Crystal; Functional; E_form [eV per atom]
rocksalt ScSe; rSCAN; -1.82